Calculated properties

Within PBEsol+DMFT, Mn4Pt3 (space group R3, rhombohedral) (P = 15 GPa) (remark: not the ground state) is found to have a largest long-lived d-shell local moment in the paramagnetic state of 1.442 Bohr magnetons, an instantaneous d-shell moment (maximum over sites) of 2.492 Bohr magnetons and a ratio of the quasiparticle effective mass to the band mass of 2.858.
Within PBEsol+DMFT, CuGe2Mn5 (space group Amm2, orthorhombic) (-3% axial strain in the [010] direction) is found to have a largest long-lived d-shell local moment in the paramagnetic state of 3.062 Bohr magnetons and an instantaneous d-shell moment (maximum over sites) of 3.339 Bohr magnetons.
Within PBEsol+DMFT, Ag3Ni (space group P4/nmm, tetragonal) (fixed NiPt3 cell) is found to have a largest long-lived d-shell local moment in the paramagnetic state of 0.290 Bohr magnetons, an instantaneous d-shell moment (maximum over sites) of 1.008 Bohr magnetons and a ratio of the quasiparticle effective mass to the band mass of 1.814.
Within PBEsol+DMFT, full-Heusler AlCo2Mn (-1.6% equibiaxial strain in (110)) is found to have a largest long-lived d-shell local moment in the paramagnetic state of 3.119 Bohr magnetons and an instantaneous d-shell moment (maximum over sites) of 3.366 Bohr magnetons.